Simulation summary

At the B3LYP-D4/C-PCM level, the third intermediate in the aqueous cleavage of the Si-O bond of SiF3-OSiH3 (a cluster model of SiO2) by water (helped by F⁻) (3 further explicit waters, etchant at 1 mol/L, associative path; at this point: adduct) shows a Si-O bond distance (bond to the leaving group) of 1.823 Å. At the rev-vdW-DF2 level, the reaction Ti(N(CH3)2)4(g) + 3 Al(CH3)3(g) → Al3Ti(s) + 4 CH3NCH2(g) + 5/2 C2H6(g) + 4 CH4(g) (remark: this method missed its lab check, putting depositions too far uphill) shows a ΔE_elec of reaction of 0.77 eV, a thermodynamic driving force as ΔG of reaction at 200 °C, each gas at 1 bar of -2.62 eV, a thermodynamic driving force as ΔG of reaction at 300 °C, each gas at 1 bar of -3.30 eV and a thermodynamic driving force as ΔG of reaction at 400 °C, each gas at 1 bar of -3.95 eV. According to ωB97M-V//r2SCAN+rVV10, the reaction O-H* + SiH2(NEt2)2 → O-SiH2(NEt2)* + HNEt2 (SiH2(NEt2)2 = bis(diethylamino)silane) at a full inhibitor layer of (dimethylamino)trimethylsilane (bound by SiMe3(NMe2) + H* → SiC3H9* + C2H7N; 2.8 per nm²), less one molecule per cell, on amorphous SiO2 with 4.1 OH/nm² (cell footprint 1.45 nm²) (remark: not checked against measurements; one patch of a glass that a learned potential made; the slab has a lower form) has an ETS relative to the separated reactants of -0.25 eV, an activation barrier relative to the adsorbed state of 0.57 eV, an ETS(inhibited) − ETS(uninhibited), each at its best site of 0.67 eV, a reaction energy from the separated reactants to the adsorbed products of -1.20 eV and a reaction energy between isolated reactants and isolated products of -0.71 eV. At the r2SCAN+rVV10//rev-vdW-DF2 level, bond scission in MoO2(NH2)Br2* to give MoO2Br2* and NH2* on a β-Mo2N(001) slab terminated by Mo and N atoms (remark: this method puts whole depositions too far uphill) shows a reaction energy for separately adsorbed reactants and products of -0.66 eV. According to r2SCAN meta-GGA, an O atom (bonded to 3 In and 1 Ga; 3.01 Å from the defect) at interstitial H (charge +1; as a hydroxyl; nearest metals In at 2.5 Å, In at 2.7 Å, In at 2.7 Å, Ga at 2.8 Å and Ga at 2.9 Å) in In-Ga-O in the amorphous phase (In:Ga at. ratio 3:1) (remark: such values missed their lab check; a learned potential made the glass; includes a lasting rearrangement of the glass) has a nuclear quadrupole coupling constant C_Q of ¹⁷O of 2.72 MHz and a quadrupole asymmetry parameter η of 0.68. According to RPBE on r2SCAN+rVV10 geometries, single Cu atom on freestanding pristine hexagonal bilayer SiO2 (remark: not checked against measurements; a trap on the path costs more to leave) has a barrier to cross the sheet from its landing position of 0.51 eV. At the r2SCAN-D4//ωB97X-D3(BJ) level, the gas-phase silylation CoCp2 + SiH4 → Co(SiH3)Cp + CpH (remark: not checked against measurements) shows a ΔH of reaction at 298 K of 180.6 kJ/mol. At the binary-encounter-Bethe (BEB) theory on Hartree-Fock orbitals with an ωB97M-V threshold level, gaseous InMe(OH2) (name: aqua(methyl)indium) (remark: not checked against measurements) shows an electron-impact TICS at 50 eV of 9.84 Å², an electron-impact TICS at 70 eV of 10.3 Å², an electron-impact TICS at 100 eV of 9.93 Å², an electron-impact TICS at 200 eV of 8.00 Å², an electron-impact TICS at 500 eV of 4.85 Å² and an electron-impact TICS at 1000 eV of 3.00 Å².